Calculated properties

Co₅Pt₄ in #139, (110) surface plane, film thickness 11.1 Å | r²SCAN | electronic DOS in a window of about ±0.2 eV centered on the Fermi energy: 0.823 states/eV per atom | electron spin polarization in an energy window around E_F: -63.73 % | largest local magnetic moment (spin contribution): 2.210 Bohr magnetons
LaZnAl in #12, (110) surface plane, film thickness 11.8 Å | GGA-PBEsol | electronic DOS in a window of about ±0.2 eV centered on the Fermi energy: 0.683 states/eV per atom
Zr₂Rh₂In in #127 | r²SCAN+D3(BJ)-ATM+SOC | electronic DOS in a window of about ±0.2 eV centered on the Fermi energy: 0.599 states/eV per atom
Co₃Ga₂Al in #123, (110) surface plane, film thickness 4.0 Å | r²SCAN+rVV10 | electronic DOS in a window of about ±0.2 eV centered on the Fermi energy: 0.450 states/eV per atom | electron spin polarization in an energy window around E_F: -29.95 % | largest local magnetic moment (spin contribution): 1.515 Bohr magnetons
Ti₃Pt₂PdZn₂Al in #38 | r²SCAN | electronic DOS in a window of about ±0.2 eV centered on the Fermi energy: 0.585 states/eV per atom
TiIr4Al5 in P4/mmm, (110) surface, 8.3 Å film | mBEEF | electronic DOS in a window of about ±0.2 eV centered on the Fermi energy: 0.496 states/eV per atom
Sc₂Pd₂Ga in #71, (100) surface plane, film thickness 8.5 Å | vdW-DF3-opt1 | electronic DOS in a window of about ±0.2 eV centered on the Fermi energy: 0.789 states/eV per atom
ordered Hf₀.₅Zr₂.₅Ru₂ in #123, (110) surface plane, film thickness 9.1 Å | r²SCAN | electronic DOS in a window of about ±0.2 eV centered on the Fermi energy: 0.687 states/eV per atom
Mg₃PdAl₃Ge₂ in #189, (10-10) surface plane, film thickness 11.7 Å | GGA-PBEsol | electronic DOS in a window of about ±0.2 eV centered on the Fermi energy: 0.309 states/eV per atom
MgLa₂ in #63, (001) surface plane, film thickness 8.6 Å | r²SCAN+SOC (remark: doubtful: the cells may differ in a second way, such as a distortion that only some of them made, so their differences needn't come from the stated change) | electronic DOS in a window of about ±0.2 eV centered on the Fermi energy: 1.530 states/eV per atom
La₃Au₂Si₄ in #12, (110) surface plane, film thickness 7.9 Å | r²SCAN | electronic DOS in a window of about ±0.2 eV centered on the Fermi energy: 0.329 states/eV per atom
VW in #74, (001) surface plane, film thickness 17.4 Å | mBEEF | electronic DOS in a window of about ±0.2 eV centered on the Fermi energy: 0.865 states/eV per atom